We ran r²SCAN+rVV10 on rescaled rev-vdW-DF2 geometries on substitutional Cu at the Ni site 1.4 Å below the Al-terminated NiAl(100) surface (remark: the same calculation in rev-vdW-DF2 missed its lab check on pure metals) and found that its E_segr from a like site at 4.3 Å depth to this site (negative if exothermic) is 0.02 eV.
When the band of the Hf-N stretch of N bonded to two C and Hf (mixed with the rock of CH3 bonded to C; the highest in wavenumber of 3 such; one mode per cell) at the reacting site after the step O-H* + Hf(NEtMe)4 → O-Hf(NEtMe)3* + HNEtMe on α-cristobalite SiO2(101) slab bearing 4.9 single silanols (≡Si-OH) per square nanometer of surface (computational cell 1.6 nm² in area) is calculated with r²SCAN+rVV10 (remark: not checked against measurements; the product may have lower forms), the IR intensity per cell with the field normal to the surface is 2.2 km/mol.
We ran DFT-r2SCAN on an In atom (neighbours O at 2.05, 2.07, 2.09, 2.18 and 2.42 Å; nearest metal In at 3.17 Å; 3.77 Å from the defect) at interstitial H (charge +1; as a hydroxyl; nearest metals In at 2.8 Å, Zn at 2.8 Å, In at 2.9 Å, Ga at 3.4 Å and In at 3.7 Å) in amorphous In-Ga-Zn-O (In:Ga:Zn = 10:1:1) (remark: not checked against measurements; a learned potential made the glass; includes a lasting rearrangement of the glass; without the cell's charged background, about 0.2 eV higher per unit of positive charge; with the core hole its sign may differ) and found that its initial-state indium 1s core-electron binding energy minus its mean value in the film without defects is -0.07 eV and its initial-state In 1s core-level binding energy shift relative to the same atom in the defect-free structure is -0.30 eV.
When a Ga atom (neighbours O at 1.80, 1.83 and 1.85 Å; H at 1.71 Å; nearest metal Ga at 3.04 Å; 1.71 Å from the defect) at an O vacancy holding two H (charge +2; as one H on metal and a hydroxyl; the missing O was bonded to 3 Ga; nearest metals Ga at 1.9 Å, Ga at 1.9 Å, Ga at 3.1 Å, Ga at 3.8 Å and Ga at 3.9 Å) in amorphous indium gallium oxide with an atomic In:Ga ratio of 1:5 is calculated with LAK on r²SCAN geometries (remark: such values missed their lab check; a learned potential made the glass), the NQCC C_Q for Ga-71 is 20.1 MHz and the electric-field-gradient (EFG) asymmetry η is 0.56.
When an O atom (bonded to 2 Si at 1.62 to 1.65 Å with an angle of 150°; 3.2 Å from the defect's centre; 0.7 Å into the amorphous SiO2 from the interface) at a Si dangling bond (backed by three O) (charge 0; spin moment 1 μB; 3.2 Å into the amorphous SiO2 from the interface) in a stack of SiO2 on Si0.5Ge0.5(001) strained to Si is calculated with DFT-HSE06 (remark: one small model of the interface; the alloy is an ordered stand-in), the IAO partial charge on O in the ground state is -0.90 e.
We ran harmonic transition-state theory on optB88-vdW//rev-vdW-DF2 on IrO(CH2CHCHCH2)(ads) → Ir(CH2CHCHCH2)(ads) + O(ads) on the Ir(211) surface (remark: the same calculation in rev-vdW-DF2 missed its lab check on barriers) and found that its log₁₀ of the forward rate constant k_f (s⁻¹) at 200 °C is 7.9, its log₁₀ of the forward rate constant k_f (s⁻¹) at 300 °C is 8.8, its log₁₀ of the forward rate constant k_f (s⁻¹) at 400 °C is 9.5 and its log10 of the reverse rate constant in s⁻¹ at 300 °C, per site at unit coverages is 2.7.
We ran ωB97M-V//ωB97X-D3(BJ) on dissociative electron attachment to gas-phase Mn(CF3)(CO)5 forming CF3⁻ and Mn(CO)5 (remark: not checked against measurements) and found that its thermochemical reaction threshold ΔE(0 K) is 0.85 eV.
When BH2Cl adsorbed on Rh(100) is calculated with detailed balance with unit sticking on r²SCAN+rVV10//rev-vdW-DF2 (remark: the same calculation in rev-vdW-DF2 missed its lab check on binding energies; some starts fell apart, so it may be short-lived), the log10 of the rate constant for desorption in s⁻¹ at 200 °C is -10.0, the log10 of the rate constant for desorption in s⁻¹ at 300 °C is -5.4 and the log10 of the rate constant for desorption in s⁻¹ at 400 °C is -2.2.
When interstitial O near the interface of HfO2/SiO2 on Si(001) (0.6 Å into the Si from interface 1, the upper (001) face of Si against SiO2, bonded to 2 Si at charge 0, bonded to 2 Si at charge -2) is calculated with DFT-HSE06 (remark: one site in one model; one charge is only metastable; its rebonding leaves an atom further out short of a bond; the defect moves or rebonds away from this site; not converged with the cell's size; its depth differs with its charge; this method missed its lab check; includes rebonding), the vertical charge transition level above the Si VBM (charge -1 → 0) is 0.57 eV, the relaxation energy after the vertical transition from charge -1 to 0 is 3.00 eV and the mass-weighted displacement ΔQ between charge states 0 and -1 is 13.6 amu^½ Å.
We ran r²SCAN+rVV10//rev-vdW-DF2 on the reaction Mo(CH2CHCH2)Cp(CO)2* → MoCp(CO)2* + CH2CHCH2* on Mo(110) precovered with 11.4 O per nm² (slab area 1.75 × 10⁻¹⁴ cm² per cell) (remark: the same calculation in rev-vdW-DF2 missed its lab check on clean surfaces' barriers; the layer rearranges into a higher form than its reference, and a lower one may exist; the layer has a lower arrangement that the search missed) and found that its forward activation barrier from the adsorbed reactant is 0.32 eV.
We ran DFT-r2SCAN on Be-doped antipolar orthorhombic Pbca HfO2 with 3.12% Be on the cation sites and 1.56% charge-compensating O vacancies on the O sites (epitaxially strained to the (001) plane of the polar phase at 0% biaxial strain, in its own lowest-energy orientation, single Hf31BeO63 SQS) (remark: not checked against measurements) and found that its energy relative to the polar orthorhombic Pca2_1 film is -6.7 meV per formula unit.
We ran DFT-HSE06 on F on O's site next to In on Sn's site in rutile SnO2 in P42/mnm (charge +1, spin 1/2, about Cs symmetry, nucleus: Sn with 6 O at 2.05 to 2.08 Å, 4.87 Å from the atom with the most spin, mean of 2 alike) and found that its N↑ − N↓ in the atom's Voronoi cell is 0.000 electrons.
When the gas-phase protolysis BCl3 + (CH3)3CNH2 → BCl2NHC(CH3)3 + HCl is calculated with transition-state theory with Eckart tunneling on ωB97M-V//ωB97X-D3(BJ) (remark: this method missed its lab check on rates), the log10 k_HPL at 100 °C (k in cm³/molecule/s) is -15.4, the log10 k_HPL at 200 °C (k in cm³/molecule/s) is -15.3, the log10 k_HPL at 300 °C (k in cm³/molecule/s) is -15.2 and the log10 k_HPL at 400 °C (k in cm³/molecule/s) is -15.1.
We ran r²SCAN with semicore states on an In atom (bonded to 6 O at 2.08 to 2.54 Å) in amorphous In-Ga-Zn oxide (In:Ga:Zn = 3:2:1) (defect-free, quenched sample 8) (remark: such values missed their lab check, which had only other elements; a learned potential made the glass) and found that its quadrupole coupling constant C_Q of ¹¹⁵In is 291 MHz.
When V migration by the vacancy mechanism in PtAl2 in Fm-3m (on Al's site, paired with a vacancy of Al) is calculated with PBEsol on r²SCAN geometries (remark: not checked against measurements; activation energies built on it missed their lab check), the E_m (3D) is 1.01 eV and the highest saddle-point energy for solute jumps, relative to the most stable solute–vacancy pair is 1.01 eV.
We ran ωB97M-V//r²SCAN+rVV10 on the reaction Zr* + 4 F* + 2 H2(g) → Zr vacancy + ZrH2F2(g) + 2 HF(g) at a top Zr atom (originally bonded to 6 F; already out on the surface, 6.4 Å from its lattice site) on fluorinated monoclinic ZrO2(-111), with 18.0 F per nm² (in a rebuilt form of the surface, 1.33 nm² cell) (remark: r2SCAN+rVV10 missed its lab check on which materials etch; the surface has many rebuilt forms, and lower ones may exist; the surface is metastable, as it has a lower form) and found that its ΔE_overall per atom removed is 6.90 eV.
We ran LAK on r²SCAN geometries on an O atom (neighbours Ga at 1.82 Å (which has 3 O), Ga at 1.87 Å (4 O), Zn at 2.04 Å (4 O); 1.71 Å from the defect) at an O vacancy holding one H (charge 0; as H on metal; the missing O was bonded to 2 Ga and 1 Zn; nearest metals Ga at 1.7 Å, Zn at 2.0 Å, Ga at 2.3 Å, Zn at 3.2 Å and Ga at 3.3 Å) in amorphous In-Ga-Zn-O (In:Ga:Zn = 1:3:6) (remark: not checked against measurements; a learned potential made the glass; this form is never the stable one in HSE06) and found that its isotropic component of the ¹⁷O hyperfine tensor is -31.6 MHz, its principal value of A(¹⁷O) with the smallest magnitude is -19.8 MHz, its ¹⁷O hyperfine principal value (intermediate in magnitude) is -20.1 MHz and its ¹⁷O hyperfine principal value (largest in magnitude) is -54.7 MHz.
We ran r²SCAN+rVV10 on a surface Si atom (bonded to Si and 2 Ge, and to C of the adsorbate; 0.5 Å below the adsorbate-free surface's top heavy atom) beside reacted Pt(MeCp)Me3 (split into C8H13Pt (on Ge and Si) and CH3 (on Si)) on bare Si0.5Ge0.5(100), with buckled dimers (p(2×2)) (coverage 0.82 per nm²) (remark: one random arrangement of the alloy; other products may be lower) and found that its interatomic distance between bonded Si atoms is 2.35 Å, its minimum bond distance r_min(Si–Ge) is 2.40 Å, its maximum bond distance r_max(Si–Ge) is 2.56 Å and its Si–C bond length to the adsorbate is 2.03 Å.
We ran r²SCAN+rVV10 on the band of the antisymmetric C-H stretch of CH3 bonded to N (the higher in wavenumber of 2 such; 6 modes per cell) at the reacting site after the step Hf(NEtMe)4 → Hf(NEtMe)3* + NEtMe* on clean Ge(100)-p(2×2) with buckled dimers (computational cell 1.3 nm² in area) (remark: the product may have lower forms) and found that its minimum harmonic wavenumber among the band's modes is 3042 1/cm, its ν̃_harm of the band's highest-wavenumber component is 3109 1/cm, its harmonic vibrational frequency for an electric field normal to the surface is 3061 1/cm and its IR frequency in the harmonic approximation, with the E-field along the surface is 3052 1/cm.
We ran TASK on a V_O–H complex near the interface of Al2O3 with As-terminated GaAs(001) (1.8 Å inside the amorphous Al2O3 layer from interface 1, the top As-terminated (001) GaAs face) (remark: one site in one model; a metastable level in HSE06; its depth differs with its charge; the same calculation in HSE06 missed its lab check) and found that its +1/0 trap level above the GaAs valence band edge is 0.98 eV.
When the recoil ejection of HfCl from the surface of hydroxylated monoclinic HfO2(-111), with 2.3 terminal OH and 2.3 bridging OH per nm², then modified (OH replaced by Cl: 3.1 per nm²) (kick along the outward normal to the group HfCl as a whole with ligands that it shared with its neighbours, which has 6 Hf-O, 1 Hf-Cl and 1 Cl-Hf bonds to the surface and whose Hf lies 2.51 Å below the highest atom, 1.31 nm² cell at 0 K, one trajectory after a recoil of 24.47 eV, the departing fragment being the kicked atoms with any ligands that hung on them, less any that have broken away) is calculated with r²SCAN molecular dynamics, the normal kinetic energy of the departing fragment at 95.8 fs is 8.21 eV, the normal kinetic energy of the departing fragment at 115.3 fs is 5.91 eV, the normal kinetic energy of the departing fragment at 137.8 fs is 5.28 eV, the normal kinetic energy of the departing fragment at 161.8 fs is 4.49 eV, the normal kinetic energy of the departing fragment at 187.3 fs is 3.74 eV and the normal kinetic energy of the departing fragment at 214.3 fs is 3.80 eV.
When chlorine incorporated in place of oxygen in a low-density amorphous InGaZnO4 network (mass density 5.24 g/cm³) (O site, originally CN = 3 with r(O–Ga) = 1.81, 1.86 Å and r(O–Zn) = 2.00 Å) is calculated with DFT-r2SCAN (remark: a learned potential made the glass; not checked against measurements; one site in one model; a lower form exists), the Fermi level, counted upwards from the conduction band minimum, at which the ion takes two electrons and parts into a neutral O vacancy and a distant ion (charge +1) is 0.56 eV.
When [CuF3(H2O)3] in water (octahedral, spin multiplicity 3) is calculated with ωB97M-V/SMD//B3LYP-D4 with no outer waters, the HOMO energy is -11.883 eV, the energy of the lowest unoccupied molecular orbital (which may be diffuse) is -2.628 eV, the ΔG_solv (implicit solvent) is -164.5 kJ/mol and the dipole magnitude is 11.04 D.
When an As interstitial (As_i) in zinc-blende gallium monoarsenide (total magnetic moment 0 μB for q = +1 and 1 μB for q = 0, metastable configuration at q = 0) is calculated with HSE06 + one-dimensional multiphonon theory (remark: one vibration describes it poorly; other routes probably dominate; such values missed their lab check badly, and real capture can be far faster), the direct nonradiative multiphonon electron capture cross section at T = 300 K, initial charge state +1 is 2.4e-17 cm², the direct nonradiative multiphonon electron capture cross section at T = 150 K, initial charge state +1 is 7.2e-20 cm², the direct nonradiative multiphonon electron capture cross section at T = 450 K, initial charge state +1 is 1.3e-16 cm², the direct multiphonon rate coefficient for electron capture at T = 300 K into the defect with initial charge q = +1 is 1.1e-09 cm³/s and the E_a of the electron capture cross section around 300 K, defect initially in charge state +1 is 0.14 eV.